Calculated properties

Within r2SCAN+rVV10//rev-vdW-DF2, CH3CCHC(CH3)O(a) → CH3CCHCCH3(a) + O(a) on CoSi2(110)-Co/Si (remark: not checked against measurements) is found to have a reaction energy with each species adsorbed separately of -1.70 eV. Within optB88-vdW//rev-vdW-DF2, CHCHCHCHCHCH* → CHCHCHCHCHC* + H* on Pt(111) (remark: not checked against measurements) is found to have a reaction energy with each species adsorbed separately of 0.03 eV. Within rev-vdW-DF2, dissociation of adsorbed Al(CH3)2BrCl into Al(CH3)2Br* and Cl* on Al-terminated ZrAl3(110) (D0₂₃ structure) (remark: this method puts whole depositions too far uphill) is found to have a reaction energy with each species adsorbed separately of -0.44 eV. Within HSE06-D3(BJ)//r2SCAN+rVV10, the ligand transfer F* + SiI(CH3)3 → I* + SiF(CH3)3, which hands I to a top Li atom (originally bonded to 5 F) on LiF (100) surface (1.18 nm² cell) (remark: not checked against measurements; the product has a lower form) is found to have an E_rxn, isolated reactants to isolated products of 1.06 eV and a desorption energy of the product molecule of 1.34 eV. the reaction CH3OH* → CH3* + OH* on Ru(0001) precovered with 1.9 (Cp) per nm² (1.59 nm² cell) was studied in rev-vdW-DF2 (remark: not checked against measurements), where its reaction energy with each species adsorbed separately equals -0.89 eV. Within RPBE//rev-vdW-DF2, Al(CH3CH(CH2)CH3)Cl(ad) dissociation to AlCl(ad) + CH3CH(CH2)CH3(ad) over Ni2Al3(10-11) with Al termination (remark: this method puts whole depositions too far uphill) is found to have a reaction energy with each species adsorbed separately of -0.56 eV. Within rev-vdW-DF2//r2SCAN+rVV10, the reaction O-H* + O-Zr(OH)3* → (O)2Zr(OH)2* + H2O (condensation; following O-H* + ZrCl4 → O-ZrCl3* + HCl and then O-ZrCl3* + H2O → O-ZrCl2(OH)* + HCl and then O-ZrCl2(OH)* + H2O → O-ZrCl(OH)2* + HCl and then O-ZrCl(OH)2* + H2O → O-Zr(OH)3* + HCl; the grafted Zr is bonded to one O and one OH of the surface) on amorphous SiO2 with 4.1 OH per nm² (1.45 nm² cell) (remark: not checked against measurements; may be largely strain; one patch of a glass that a learned potential made) is found to have an energy of reaction including desorption of the gaseous product of 0.45 eV, a reaction energy with the products still adsorbed of 0.00 eV and a desorption energy of the gaseous byproduct of 0.45 eV. Within r2SCAN on r2SCAN+rVV10 geometries, the reaction Si-O + CH3OH → Si-OCH3 + H-O of one molecule with one Si-O bond in amorphous HfSiO4 (at one 1.6 Å bond picked for a low transition state, with the attacked Si bonded to 4 O, and the leaving O to 2 Si at an angle of 130° to the bond) (remark: the same calculation in r2SCAN+rVV10 missed its lab check on reaction energies; a learned potential made the glass; the search is unsure in glasses with a metal; the molecule splits at another bond first; the attacked bond doesn't fully break) is found to have a reaction energy ΔE referenced to the isolated molecule and the bare glass, negative if favorable of -0.35 eV. Within rev-vdW-DF2//r2SCAN+rVV10, the reaction SiH2Cl2 → SiH2Cl* + Cl* (dissociative adsorption) on bare anatase TiO2(101) (1.16 nm² cell) (remark: not checked against measurements; other bonds change too) is found to have an E_rxn of the product vs. separated reactants of -1.18 eV. OC(O)CFO* → CFC(O)O* + O* on Ir(100) was studied in r2SCAN+rVV10//rev-vdW-DF2 (remark: not checked against measurements), where its reaction energy with each species adsorbed separately equals -0.57 eV. the reaction CHCC* → CH* + C2* on Al/Cu-terminated θ-CuAl2(101) was studied in optB88-vdW//rev-vdW-DF2 (remark: not checked against measurements; the surface itself rearranges), where its reaction energy with each species adsorbed separately equals 0.87 eV. Within RPBE//rev-vdW-DF2, the reaction Sc(acac)2* → Sc(CH3C(O)CHC(CH2)O)(acac)* + H* on Sc/Si-terminated ScSi(010) (axes c < a < b) (acac: acetylacetonate) (remark: this method puts whole depositions too far uphill) is found to have a reaction energy with each species adsorbed separately of -0.39 eV. Within r2SCAN+rVV10//rev-vdW-DF2, the splitting of surface-bound HfNF2 into surface-bound HfF2 and one nitrogen adatom on the hafnium/nitrogen-terminated (100) face of HfN (remark: this method puts whole depositions too far uphill) is found to have a reaction energy with each species adsorbed separately of 2.23 eV. The reaction Cl* + H* → HCl(g) (recombinative desorption) at two top atoms that face each other across a trough (Ga-Cl and Sb-H) on otherwise clean GaSb(110) (1.58 nm² cell) was studied in ωB97M-V//r2SCAN+rVV10 (remark: not checked against measurements), where its overall reaction energy, products separated equals 0.90 eV, its ΔE_rxn (adsorbed products, before desorption) equals 0.50 eV and its desorption energy E_des (gaseous product) equals 0.40 eV. Within rev-vdW-DF2, MeCp–SiCl bond breaking, cyclo[C(CH3)(SiCl)CHCHCHCH]* → (MeCp)* + SiCl*, on Si-terminated HfSi (210) (lattice parameters b < c < a) (remark: not checked against measurements) is found to have a reaction energy with each species adsorbed separately of -0.42 eV. The etch step *W + *NH2 + HF(g) → *W-F + NH3(g) (HF turning NH2 into NH3; once the site has reacted with 2 HF) on bare tetragonal W2N(001), of the β-Mo2N type (1.46 nm² cell) was studied in rev-vdW-DF2//r2SCAN+rVV10 (remark: not checked against measurements; its electronic state is in doubt; other bonds change too; the surface is metastable, as it has a lower form), where its best-site net reaction energy including product desorption, relative to the separated reactants equals 0.23 eV. Within r2SCAN+rVV10//rev-vdW-DF2, the decomposition of the MoI adsorbate to Mo and I adatoms on silicon-terminated Mo5Si3(110) (remark: this method puts whole depositions too far uphill) is found to have a reaction energy with each species adsorbed separately of 0.68 eV. Within optB88-vdW//rev-vdW-DF2, the decomposition of HCl* to Cl* and H* on the (110) surface of Al3Ti, Al-terminated and precovered with 11.4 Cl per nm² (1.4 nm² cell) (remark: not checked against measurements; the surface itself rearranges; the layer rearranges into a lower form than its reference; an adsorbed state may be short-lived; the layer has a lower arrangement that the search missed; may include a further rebuilding of the surface) is found to have a reaction energy with each species adsorbed separately of -0.77 eV. the reaction HCHO* → CH2* + O* on Mo(110) precovered with 4.5 N(CH3)2 per nm² (1.12 nm² cell) was studied in RPBE//rev-vdW-DF2 (remark: not checked against measurements; the layer rearranges into a higher form than its reference, and a lower one may exist), where its reaction energy with each species adsorbed separately equals -1.45 eV. Within PBE0-D3(BJ) on r2SCAN+rVV10 geometries, the reaction Y-O + NH3 → Y-NH2 + H-O of one molecule with one Y-O bond in a-Y2Si2O7 (at one 2.3 Å bond picked as typical, with the attacked Y bonded to 7 O, and the leaving O to 4 Y at angles of 98°, 105° and 125° to the bond) (remark: the same calculation in r2SCAN+rVV10 missed its lab check on reaction energies; a learned potential made the glass; other bonds change too; the search is unsure in glasses with a metal; the attacked bond doesn't fully break) is found to have a reaction energy ΔE referenced to the isolated molecule and the bare glass, negative if favorable of 0.84 eV. CO2(a) → CO(a) + O(a) on RuAl(110)-Al/Ru was studied in r2SCAN+rVV10//rev-vdW-DF2 (remark: not checked against measurements; the slab's lower magnetic state isn't used), where its reaction energy with each species adsorbed separately equals -1.73 eV. The reaction Zr-O + HBr → Zr-Br + H-O of one molecule with one Zr-O bond in a-Zr2Al2O7 (at one 2.03 Å bond picked for a low transition state, with the attacked Zr bonded to 7 O, and the leaving O to 1 Al and 2 Zr at angles of 104° and 129° to the bond) was studied in r2SCAN+rVV10 (remark: this method missed its lab check on reaction energies; a learned potential made the glass; other bonds change too; the search is unsure in glasses with a metal; the molecule falls apart with no barrier; the attacked bond doesn't fully break), where its reaction energy ΔE referenced to the isolated molecule and the bare glass, negative if favorable equals 0.37 eV. The reaction SiH3* + H* → SiH2* + H2(g) (elimination from an adsorbed fragment; the group's H leaves with the other site's H) at neighbouring atoms of two dimers in one row (Ge-SiH3 and Ge-H) on Ge(001)-(2×1):H surface, apart from the reacting sites (2.56 nm² cell) was studied in HSE06-D3(BJ)//r2SCAN+rVV10 (remark: not checked against measurements), where its overall reaction energy, products separated equals 1.14 eV and its ΔE_rxn (adsorbed products, before desorption) equals 1.05 eV. Within r2SCAN+rVV10//rev-vdW-DF2, the reaction Ti(N(CH3)2)2(NH2)(Cp)* → Ti(HN(CH3)2)(N(CH3)2)Cp(NH)* on N/Ti-terminated TiN(100) (remark: this method puts whole depositions too far uphill) is found to have a reaction energy with each species adsorbed separately of 0.70 eV. The reaction Ge-Se + HCl → Ge-Cl + H-Se of one molecule with one Ge-Se bond in amorphous GeSe2 (at one 2.38 Å bond picked as typical, with the attacked Ge bonded to 4 Se, and the leaving Se to 2 Ge at an angle of 80° to the bond) was studied in rev-vdW-DF2 on r2SCAN+rVV10 geometries (remark: the same calculation in r2SCAN+rVV10 missed its lab check on reaction energies; a learned potential made the glass), where its reaction energy ΔE referenced to the isolated molecule and the bare glass, negative if favorable equals 0.25 eV. Within rev-vdW-DF2 on r2SCAN+rVV10 geometries, the reaction Si-N + CH3OH → Si-OCH3 + H-N of one molecule with one Si-N bond in a-SiOCN containing 11 at.% H (Si40O40N18C10H14 cell) (at one 1.72 Å bond picked as typical, with the attacked Si bonded to 2 O and 2 N, and the leaving N to 3 Si at angles of 122° and 127° to the bond) (remark: the same calculation in r2SCAN+rVV10 missed its lab check on reaction energies; the glass is a bond-switching model; other bonds change too; the attacked bond doesn't fully break) is found to have a reaction energy ΔE referenced to the isolated molecule and the bare glass, negative if favorable of 1.06 eV. Within r2SCAN+rVV10//rev-vdW-DF2, WCl6(a) + BH2(a) → WCl5(a) + BH2Cl(a) on a W(110) surface (remark: this method puts whole depositions too far uphill) is found to have a reaction energy with each species adsorbed separately of -3.14 eV. Within RPBE//r2SCAN+rVV10, the reaction O-H* + (O)2GaMe* → (O)3Ga* + CH4 (later ligand exchange; following O-H* + GaMe3 → O-GaMe2* + CH4 and then O-H* + O-GaMe2* → (O)2GaMe* + CH4; the grafted Ga is bonded to two O and one OH of the surface) on hydroxylated α-Al2O3 (0001) with a bridging OH density of 15.3 nm⁻² (1.37 nm² cell) (remark: not checked against measurements) is found to have an energy of reaction including desorption of the gaseous product of 0.21 eV, a reaction energy with the products still adsorbed of 0.31 eV and a desorption energy of the gaseous byproduct of -0.10 eV. cyclo[CH(O)CH2CH2CHCHCH2CH2CH]* → cyclo[CCH(O)CH2CH2CHCHCH2CH2]* + H* on Rh(100) was studied in r2SCAN+rVV10//rev-vdW-DF2 (remark: not checked against measurements), where its reaction energy with each species adsorbed separately equals -0.72 eV. Within RPBE//r2SCAN+rVV10, the etch step *CoF + *F → CoF2(g) (the Co is an adatom, and takes F from the terrace) on (0001) surface of cobalt carrying 10.7 F per nm² on the terrace (0.84 nm² cell) (remark: not checked against measurements) is found to have a surface reaction energy before product desorption of -0.26 eV and a ΔEr to the lowest-energy adsorbed product found of -0.55 eV. Al(C2H5)F* → Al(C2H5)* + F* on the Al-terminated NiAl(100) surface was studied in RPBE//rev-vdW-DF2 (remark: this method puts whole depositions too far uphill), where its reaction energy with each species adsorbed separately equals -0.53 eV. The ligand transfer O* + NbF5 → O-NbF4* + F*, which hands F to a top In atom (originally bonded to 5 O) on clean (111) surface of bixbyite In2O3 (1.78 nm² cell) was studied in HSE06-D3(BJ)//r2SCAN+rVV10 (remark: not checked against measurements; a halogen has also taken the site of a surface O), where its ΔE_rxn (separated reactants → product, most favourable site found) equals -2.14 eV.